DFT results

B$_2$Rh$_3$ (R-3c, No. 167) by r2SCAN => formation energy per atom -0.3 eV per atom
Mg4NiO5 (R-3m), temperature: 300 by Boltzmann equation in PBEsol (remark: without scattering by spins) => isotropic average of κ$_{ph}$ at room temperature from the Peierls-Boltzmann equation at the PBEsol level 18.83 W/(m·K), smallest eigenvalue of κ$_{lat}$ (PBEsol, phonon BTE, T = 300 K) 11.28 W/(m·K), lattice thermal conductivity anisotropy κ$_{max}$/κ$_{min}$ at room temperature (PBEsol, BTE) 2.00
MgVO3 (Cmcm) by r²SCAN+U (remark: the magnetic order is undecided) => magnetization M 0.0 μB/atom
AlCuHgTe$_3$ (P222$_1$, No. 17) by HSE06 => atomic volume 30 Å^3/atom
AuBiO$_2$ (P2$_1$/m, No. 11) by r2SCAN => formation energy per atom -0.8 eV per atom
AsMgPd(112) slab (I4/mmm, No. 139) by PBEsol => work function φ 4.5 eV
Hg$_2$K$_2$Sb$_2$SeTe$_5$ (Pmn2$_1$, No. 31) by r2SCAN => atomic volume 38 Å^3/atom
BrIZr (Cm, No. 8), temperature: 900, bands: hse06, doping: 19 by r²SCAN's bands fitted to HSE06's (with spin-orbit coupling) => E$_g$ used (HSE06+SOC, < 0 for band overlap) 0.94 eV
Nb$_3$O$_6$Y (Cm, No. 8) by HSE06 => BTE-calculated a-axis lattice thermal conductivity κ$_L$ at room temperature at the HSE06 level 8.41 W/(m·K), HSE06 phonon thermal conductivity in the b direction at room temperature from Boltzmann transport theory 7.73 W/(m·K), c-axis κ$_l$ at room temperature obtained by solving the BTE at the HSE06 level 7.00 W/(m·K), phonon mean free path at which the normalized cumulative κ$_L$ reaches 0.5 (BTE with HSE06, T = 300 K) 44.9 nm, mean phonon thermal conductivity κ$_{ph}$ at room temperature for isotopically pure material (Boltzmann transport, HSE06) 7.71 W/(m·K), four-phonon scattering rate normalized to the total rate for heat-carrying phonons at room temperature (BTE at the HSE06 level) 3.7 %
Li2Al (Immm) by r2SCAN => magnetization M 0.0 μB/atom
CaPo (P6$_3$/mmc, No. 194) by r²SCAN+rVV10 => atomic volume 35 Å^3/atom
LaMg$_{12}$(321) slab (I4/mmm, No. 139) by r2SCAN => specific surface energy 0.9 J m⁻²